crystal, symmetry, theory, formation energy from the elements [eV/atom]
Ta₂Be₁₇, R-3m, r²SCAN, -0.20
Sr2Ir3PdSi4, P-4m2, r²SCAN, -0.83
Ta₂WMo₈, C2/m, r²SCAN, -0.08
La₈Co₃Pt₂, C2/m, r²SCAN, -0.33